{"formula": "FePO3F", "sg": "Cmc21", "xc": "r2SCAN+U", "D_calc [g cm⁻³]": 3.57, "energy relative to competing phases [meV per atom]": 22}
{"formula": "AgPt3O6", "sg": "R-3m", "xc": "r²SCAN", "D_calc [g cm⁻³]": 9.98, "energy relative to competing phases [meV per atom]": 143, "cohesive energy of the solid [eV/atom]": 4.11, "total density of states (TDOS) at EF [per eV per atom]": 0.06}
{"formula": "BaGdScO4", "sg": "P4/nmm", "xc": "r²SCAN", "mean atomic volume [Å3/atom]": 15.0}
{"formula": "LiRhTl2", "sg": "Fm-3m", "xc": "r²SCAN", "mean atomic volume [Å3/atom]": 18.4}
{"formula": "KCaF3", "sg": "R3c", "xc": "HSE", "calculated minimum direct energy gap [eV]": 8.90, "observed": "KCaF3 (Pnma): band gap = 10.86 eV"}
{"formula": "KLiNi2O4", "sg": "C2/m", "xc": "r2SCAN+U", "magnetization M [μB/atom]": 0.00}
{"formula": "VOBr2", "sg": "Ama2", "xc": "r2SCAN+U", "D_calc [g cm⁻³]": 4.18, "energy relative to competing phases [meV per atom]": -26}
{"formula": "Gd7Rh3", "sg": "P63mc", "xc": "r²SCAN", "E_f [eV/atom]": -0.56}
{"formula": "AcAuNb2O7", "sg": "P4/mmm", "xc": "HSE", "calculated minimum direct energy gap [eV]": 2.79}
{"formula": "Gd2O2Te", "sg": "I4/mmm", "xc": "r²SCAN", "bulk modulus B0 [GPa]": 83}
{"formula": "LaBS3", "sg": "Pna21", "xc": "GGA-PBE", "D_calc [g cm⁻³]": 3.63, "energy relative to competing phases [meV per atom]": 93, "cohesive energy of the solid [eV/atom]": 5.18}
{"formula": "NaCuF4", "sg": "C2/m", "xc": "AFQMC on cohesion (with the RPA's size correction)", "AFQMC atomization energy per atom [eV/atom]": 3.27, "fraction of the cohesive energy due to electron correlation [%]": 36}
{"formula": "CsCu2NbSe4", "sg": "Ama2", "xc": "r2SCAN+rVV10", "D_calc [g cm⁻³]": 5.12, "energy relative to competing phases [meV per atom]": -22, "cohesive energy of the solid [eV/atom]": 4.22}
{"formula": "ScTiSi2", "sg": "Pbcm", "xc": "r²SCAN", "D_calc [g cm⁻³]": 3.78, "energy relative to competing phases [meV per atom]": 28, "cohesive energy of the solid [eV/atom]": 5.32, "total density of states (TDOS) at EF [per eV per atom]": 0.42}
{"formula": "LuCuO2", "sg": "P63/mmc", "xc": "GGA-PBE", "E_f [eV/atom]": -2.34}
{"formula": "baddeleyite-type NbON", "sg": "P21/c", "xc": "r²SCAN", "electronic contribution to the dielectric constant from r2SCAN": 9.36}